DFT results

Calculations on ZrNb$_7$ [No. 166] with r2SCAN yield a C$_{11}$ of 184 GPa, a C$_{12}$ of 138 GPa, a C$_{13}$ of 152 GPa, a C$_{33}$ of 171 GPa, a C$_{44}$ of 33.5 GPa and a C$_{14}$ of 18.5 GPa.

Calculations on Ag$_5$Zn$_4$Al [No. 123] with r2SCAN yield a C$_{11}$ of 115 GPa, a C$_{12}$ of 110 GPa, a C$_{13}$ of 102 GPa, a C$_{33}$ of 126 GPa, a C$_{44}$ of 64.1 GPa and a C$_{66}$ of 68.7 GPa.

Calculations on monoclinic MnH2CPO6 [C2/m] with r2SCAN+U yield a C$_{44}$ of 5.3 GPa, a C$_{55}$ of 48.2 GPa, a C$_{66}$ of 17.6 GPa, a C$_{15}$ of -16.0 GPa, a C$_{25}$ of -14.8 GPa and a C$_{35}$ of 0.4 GPa.

Calculations on double perovskite La$_2$MgIrO$_6$ with r2SCAN yield a C$_{46}$ of 5.2 GPa.

With r2SCAN, we obtain for Sr$_2$In$_3$Ge$_2$ [No. 12] a C$_{11}$ of 78.2 GPa, a C$_{12}$ of 31.5 GPa, a C$_{13}$ of 20.9 GPa, a C$_{22}$ of 62.2 GPa, a C$_{23}$ of 30.5 GPa and a C$_{33}$ of 68.1 GPa.

With r2SCAN+rVV10, we obtain for CuC2S2O6F6 [P-1] a C$_{44}$ of 10.9 GPa, a C$_{55}$ of 5.3 GPa, a C$_{66}$ of 15.4 GPa, a C$_{14}$ of -0.4 GPa, a C$_{15}$ of 0.5 GPa and a C$_{16}$ of 1.9 GPa.

Calculations on Mg$_2$CdBr$_6$·12H$_2$O [No. 148] with r2SCAN+rVV10 yield a C$_{11}$ of 31.9 GPa, a C$_{12}$ of 20.3 GPa, a C$_{13}$ of 9.7 GPa, a C$_{33}$ of 11.0 GPa, a C$_{44}$ of 3.8 GPa and a C$_{14}$ of 1.3 GPa.

With r2SCAN, we obtain for YRh$_3$Sn$_2$ [No. 183] a C$_{11}$ of 227 GPa, a C$_{12}$ of 77.9 GPa, a C$_{13}$ of 85.4 GPa, a C$_{33}$ of 254 GPa and a C$_{44}$ of 60.9 GPa.